DFT results

At the r²SCAN+rVV10 level, an adsorbed Mn monomer on Ir(111) stretched biaxially by 1.5% shows a distance to the nearest Ir atom (at the easiest hop's saddle) of 2.46 Å, a height above the clean surface's outermost atom (at the easiest hop's saddle) of 1.99 Å, a Bader charge (at the easiest hop's saddle) of 0.82 e and a magnitude of its Hirshfeld spin moment (at the easiest hop's saddle) of 4.51 μB.